Computed values

With r²SCAN with the coupling to phonons, we obtain for tetragonal ZrIn3 in I4/mmm a Sommerfeld constant γ from r2SCAN of 3.72 mJ/(mol K²).
Calculations on CaAg2Zn3 in P6/mmm with r2SCAN meta-GGA yield an electron-phonon resistivity at 300 K of 12.6 μΩ-cm.
Calculations on the (001) surface of Mg2PtSi2 in C2/m with r2SCAN meta-GGA yield a surface energy σ of 1.12 J m-2.
Calculations on YHfNi in Cmcm (wavelength: 633, thickness: 10) with r²SCAN+rVV10 yield a lowest principal plasma energy of 1.24 eV, a principal plasma energy ratio ħω_p,mid/ħω_p,max of 0.90, an optical reflectivity at a wavelength of 633 nm of 50 %, a plasmonic quality factor −ε_1/ε_2 at 633 nm of 0.00, a lightness L* of 76 and an a* value of -1.
Calculations on hexagonal V5P3(10-12) in P6_3/mcm with r2SCAN meta-GGA yield a vacuum work function of 4.42 eV.
With r²SCANh, we obtain for orthorhombic La2ZnO4 in Cmce (remark: without LO-TO splitting) an ω_max(Γ) of 688 cm⁻¹.
Calculations on tetragonal CaBeSn2P4 in I-4 with B3LYP yield a static relative permittivity of 11.7.
Calculations on MgNb2O6 in Pnma with HSE06 hybrid DFT yield an ε_inf of 4.70, a minimum optical phonon frequency at q = 0 of -69 cm⁻¹ and a highest zone-centre phonon wavenumber with the longitudinal-optical (LO) correction of 937 cm⁻¹.
Calculations on triclinic tin(II) thiocyanate (Sn(SCN)2) in P-1 with HSE06 with spin-orbit coupling where it matters, at 300 K yield a HSE06 hole DOS mass of 2.51 mₑ and an electron density-of-states effective mass (HSE06) of 1.79 mₑ.
With r2SCAN meta-GGA, we obtain for the (131) facet of orthorhombic magnesium orthogermanate (Mg2GeO4) in Cmc2_1 a surface energy σ of 1.19 J m-2.
With r²SCAN+rVV10, we obtain for tetragonal Mg2PtO4(001) in P4_322 a surface energy σ of 1.94 J m-2.
With r²SCAN, with independent particles, we obtain for tetragonal BaPd2Sb2 in P4/nmm a film extinction coefficient at 365 nm of 1.81 and a 365 nm refractive index (RI) of the film of 2.32.
Calculations on hexagonal BaSn3O4 in P-62c with r²SCANh, of the electrons alone, at long wavelengths yield a double refraction of 0.085 and a refractive index n of 2.291.
With HSE06 hybrid DFT, we obtain for γ-tin nitride a calculated band gap of 1.64 eV. Experimentally, Sn3N4 (Fd-3m) has a band gap of 1.55 eV (γ, spinel).
With r2SCAN meta-GGA, we obtain for cubic Sc4CoZn3 in Im-3m a shear elastic modulus of 53 GPa and a modulus of elasticity of 132 GPa.
With r²SCANh, we obtain for cubic indium germanate (remark: without LO-TO splitting) an ω_max(Γ) of 838 cm⁻¹.
Calculations on CuAl2-type iron distannide with r2SCAN meta-GGA yield a compression modulus of 82 GPa.
Calculations on the (110) surface of AgSn4Se5 in I4/m with r²SCAN+rVV10 yield a vacuum work function of 4.74 eV.
Calculations on monoclinic Cu2HgGeSe3S in Cm with HSE06 hybrid DFT yield a formation energy from the elements of -0.37 eV/atom.
With r2SCAN meta-GGA, we obtain for orthorhombic zirconium monogermanide (ZrGe) in Cmcm a compression modulus of 131 GPa.
Calculations on NaC10NF14 in P-1 with r2SCAN meta-GGA yield a shear elastic modulus of 4 GPa and a modulus of elasticity of 10 GPa.
Calculations on cubic Hg4Se3S in P-43m with r²SCAN+rVV10 yield a volume per atom of 28.1 Å³/atom.
With HSE06 hybrid DFT, we obtain for monoclinic Mg4Mo2O9 in C2/c a volume per atom of 10.6 Å³/atom.
Calculations on tetragonal Ni3PtAl4 in P4/mmm (wavelength: 633, thickness: 10) with r²SCAN, for the best-conducting or the mean polarisation (remark: above a zero of ε1 at 1.95 eV that is too damped to count) yield a lowest plasmon energy ħω_p (highest-conductivity or averaged polarization) of 19.19 eV.
With r2SCAN meta-GGA, we obtain for hexagonal TbRhIn in P-62m (remark: 4f levels left out) a calculated band gap of 0.00 eV.
With r²SCAN, from the Fermi surface, we obtain for rhombohedral ZrNbC2 in R-3m a ⟨ω_p⟩ of 5.70 eV.
Calculations on cubic Rh2As in Fm-3m with r2SCAN meta-GGA yield a calculated density of 10.11 g/cm^3, an energy above the lowest-energy combination of other phases of -120 meV/atom, an E_coh per atom of 5.10 eV/atom and a D(E_F) of 0.34 per eV per atom.
Calculations on rhombohedral Sc3Ni2 in R-3 with r2SCAN meta-GGA yield a formation energy from the elements of -0.35 eV/atom.
With r2SCAN meta-GGA, we obtain for monoclinic TiTa5C3 in C2/m a volume per atom of 13.8 Å³/atom.
Calculations on B1 lead sulfide with HSE06 hybrid DFT yield a calculated minimum direct band gap of 0.86 eV. As measured, PbS (Fm-3m) has a smallest direct gap of 0.41 eV (rocksalt, 300 K, direct).
With Boltzmann equation in r²SCAN+rVV10, with S's mass set to 127.6, we obtain for Ag2ZnSiS4 in I-4 (temperature: 300, mass of: S, mass: 127.6) a coherence fraction κ_C/(κ_P + κ_C) at room temperature from r2SCAN BTE calculations with one element's mass modified of 23.68 %, a four-phonon contribution to the total scattering rate of heat-carrying phonons at room temperature with one element's mass modified (BTE, r2SCAN) of 31.3 %, a Λ_50 at room temperature (phonon BTE, r2SCAN, mass of one element changed) of 3.8 nm, a lattice thermal conductivity along the a axis at room temperature from the Boltzmann transport equation in r2SCAN with the atomic mass of one element changed of 0.73 W m-1 K-1, a b-direction κ_ph at room temperature from the Peierls–Boltzmann equation at the r²SCAN level, with one element assigned a different atomic mass of 0.73 W m-1 K-1 and a r²SCAN Boltzmann transport lattice thermal conductivity κ_lat along c at room temperature with an artificial mass for one element of 0.53 W m-1 K-1.
Calculations on monoclinic Li2Ga7 in Cm with DD-RSH-CAM with spin-orbit coupling yield a calculated band gap of 0.14 eV.